Computed values

With RPBE, we obtain for the Σ11 [1-10](113) symmetrical tilt grain boundary in fcc silver (remark: the same calculation in r2SCAN missed its lab check; sensitive to the k-points) an EGB of 0.145 J/m².
With RPA@PBEsol//r2SCAN+rVV10, we obtain for EtOH adsorbed on bare Ge(100), with buckled dimers (p(2×2)) (coverage 0.78 per nm², intact) (remark: this method missed its lab check) an E_slab+ads − E_slab − E_ads,free of -0.79 eV.
Calculations on the gas-phase reaction InMe2(SiCl3) → InMe2 + SiCl3 with a collision-limit estimate on ωB97M-V//PBE0-D3(BJ) (remark: not checked against measurements) yield a log₁₀ of the upper-bound high-pressure-limit rate coefficient in s⁻¹ at 200 °C of -12.4, a log₁₀ of the upper-bound high-pressure-limit rate coefficient in s⁻¹ at 300 °C of -7.0 and a log₁₀ of the upper-bound high-pressure-limit rate coefficient in s⁻¹ at 400 °C of -3.1.
Calculations on an O atom (bonded to 1 In, 1 Ga and 1 Zn at 1.83 to 2.16 Å) in amorphous InGaZnO4 of low density (5.24 g/cm³) (defect-free, quenched sample 6) with r2SCAN (remark: such values missed their lab check; a learned potential made the glass) yield a C_Q(¹⁷O) of 5.05 MHz and a quadrupolar asymmetry of 0.46.
With transition-state theory on rev-vdW-DF2//r2SCAN+rVV10, we obtain for 2,2,6,6-tetramethyl-3,5-heptanedione (enol) adsorbed on amorphous SiO2 with 4.1 OH/nm² (1.45 nm² cell, gas at 10 Pa) (remark: not checked against measurements; one patch of a glass that a learned potential made; the slab has a lower form) a log10 θeq of the intact molecule at 250 °C, neglecting reactions of -4.3.
With ωB97M-V//r2SCAN+rVV10, we obtain for the reaction Cl* + H* → HCl(g) (recombinative desorption) with one atom from each of two neighbouring top atoms that aren't dimerised (SiH-Cl and SiH-H) on otherwise H-terminated Si(001)-2×1 with +1.5% in-plane strain (2.44 nm² cell) (remark: not checked against measurements) a reaction energy to the separated products of 1.06 eV, a pre-desorption reaction energy (to adsorbed products) of 0.90 eV and an E_des (product) of 0.15 eV.
Calculations on a free-standing (011) film of 8 cation layers cut from polar orthorhombic (Pca21) ZrO2 (polar axis c, 1×2 cell, with 3 × (OH⁻ added on the positive face and H⁺ added on the negative face) per 76 Å² cell) with one-shot HSE06 on r2SCAN+rVV10 orbitals and geometries (remark: not checked against measurements; it may have no barrier to the lower form; sensitive to the arrangement of H; only metastable; the k-mesh can miss a band edge) yield an EA (bulk band edge, positive polar face) of 1.74 eV and an electron affinity of the P− face measured from the bulk EC of 1.76 eV.
Calculations on a Ga atom (bonded to 5 O at 1.86 to 2.24 Å) in a-Ga2O3 (defect-free, quenched sample 2) with LAK on r2SCAN geometries (remark: such values missed their lab check; a learned potential made the glass) yield a ⁷¹Ga C_Q of 10.5 MHz.
With PBEsol + Boltzmann transport with a constant mean free path, we obtain for Mg2Ga5 (I4/mmm) (r2SCAN structure) (remark: the same calculation in r2SCAN missed its lab check) an effective carrier density derived from the magnitude of the averaged Hall coefficient at 295 K of 2.08 ×10²² cm⁻³ and a Hall mobility per nanometre of carrier mean free path (T = 295 K) of 1.69 cm²/Vs.
Calculations on beta-MoB (Cmcm) with RPBE + Boltzmann transport (remark: the same calculation in r2SCAN missed its lab check) yield an electron-phonon resistivity at 373 K along [100] of 23.2 micro-ohm cm, an electrical resistivity due to phonon scattering at 373 K, current along b of 18.4 micro-ohm cm, a c-axis phonon-limited resistivity at 373 K of 15.7 micro-ohm cm and a directionally averaged electron-phonon resistivity at 373 K of 18.6 micro-ohm cm.
With r2SCAN, we obtain for the (11-26)[1-100] symmetric tilt grain boundary in hcp Ru (remark: not checked against measurements) an interfacial work of separation of 4.88 J/m².
With rev-vdW-DF2, we obtain for Rh(hfac)(CO) adsorbed on Rh(111) (hfac: hexafluoroacetylacetonate) a longest intra-adsorbate C-C bond length of 1.55 angstrom and a longest C–F bond in the adsorbed species of 1.36 angstrom.